Computed values

| Formula | Space group | Theory | Magnetic moment [μB per atom] |
|---|---|---|---|
| Ba10HgPtV6O24 | P3m1 | r2SCAN+U | 0.00 |